We ran LDA on a two-dimensional structure of CrSBr (space group Pmmn) (1L) and found that its ionization energy is 6.02 eV.

When the LaLuO₃(112̄0) surface (space group P3m1) (t_film = 7.5 Å) is calculated with PBEsol, the ionization energy is 4.20 eV.

In experiments on GaAs (F-43m), the ionisation energy is 5.56 eV. When the WZ GaAs(101̄0) surface (t_film = 10.3 Å) is calculated with RPBE+D3, the ionization energy is 4.72 eV.

We ran vdW-DF2 on the chalcopyrite In₀.₅Ga₀.₅P(110) surface (t_film = 6.0 Å) and found that its ionization energy is 5.49 eV.

We ran HSE06@PBE on the rock-salt CaO(001) surface (space group Fm3̄m) (t_film = 7.2 Å) and found that its ionization energy is 5.31 eV.

We ran PBE on the ordered Sn₁.₅Ge₀.₅C(112̄0) surface (space group P3m1) (t_film = 3.8 Å) and found that its ionization energy is 4.87 eV.

When the (100) surface of In5As3Sb2 (space group Imm2) (6.8 Å film) is calculated with LDA, the ionization energy is 4.94 eV.

We ran PBE+D3(BJ) on a two-dimensional structure of In₂Te₅ (space group Cmc2₁) (1L) and found that its ionization energy is 4.96 eV.

We ran PBE+SOC on a two-dimensional structure of ZrSe₂ and found that its ionization energy is 5.34 eV.

We ran LDA on a two-dimensional structure of ordered In₀.₅Ga₀.₅S (remark: doubtful) and found that its ionization energy is 6.54 eV.

In the lab, SnS (Pnma) shows an ionisation energy of 4.71 eV (single crystal, 300 K, XPS). When a two-dimensional structure of alpha-SnS (1L) is calculated with vdW-DF-cx, the ionization energy is 4.53 eV.

We ran r2SCAN+rVV10 on the (001) surface of RbSO2F (space group P21/m) (13.6 Å film) and found that its ionization energy is 6.56 eV.

We ran r2SCAN+D4 on the ordered Cd₀.₅Hg₀.₅S₀.₅Te₀.₅(112̄0) surface (space group P3m1) (t_film = 4.5 Å) and found that its ionization energy is 5.84 eV.

Experiment gives the (110) surface of GaP (F-43m) an ionisation energy of 5.98 eV (single crystal, (110) face, 1x1 surface). We ran WC on the zinc-blende GaP(110) surface (space group F4̄3m) (t_film = 9.7 Å) and found that its ionization energy is 5.33 eV.

When the (010) surface of HfSiO4 (space group Cmmm) (13.0 Å film) is calculated with SCAN, the ionization energy is 7.59 eV.

We ran HSE06 on a two-dimensional structure of Hf₂ZrS₂Se₄ and found that its ionization energy is 6.27 eV.

We ran RPBE on the ordered Ga₀.₇₅Al₀.₂₅P₀.₅As₀.₅(010) surface (space group Cm) (t_film = 7.9 Å) and found that its ionization energy is 5.10 eV.

When the TaVO₅(100) surface (space group Pmn2₁) (t_film = 5.6 Å) is calculated with PBEsol, the ionization energy is 6.55 eV.

Experimentally, SiO2 (amorphous) has an ionisation energy of 9.4 eV. We ran PBEsol on the alpha-quartz SiO₂(0001) surface (space group P3₁21) (t_film = 10.9 Å) and found that its ionization energy is 8.35 eV.

We ran PBEsol on the InAl₂PAs₂(010) surface (space group Cm) (t_film = 4.1 Å) and found that its ionization energy is 5.58 eV.

When the GaAlInP₃(112̄0) surface (space group P3m1) (t_film = 7.9 Å) is calculated with PBEsol, the ionization energy is 5.47 eV.

We ran MS2 on a two-dimensional structure of PtPdSe₂S₂ (remark: doubtful) and found that its ionization energy is 5.87 eV.

When the (11-20) surface of Sc3AlN4 (space group R-3m) (4.7 Å film) is calculated with SCAN, the ionization energy is 3.52 eV.

We ran PBE on the (100) surface of MgTiO3 (space group C2/m) (19.0 Å film) and found that its ionization energy is 7.57 eV.